First-principles data

formula & symmetry & system & method & energy relative to the unstrained cell [meV/atom] & mean in-plane stress, positive in tension [GPa] \\
\hline
Zn2SSe & Pmn2_1 & +1.6% biaxial strain in the (010) plane, other dimensions held & GGA-PBEsol & 5.310 & 2.477 \\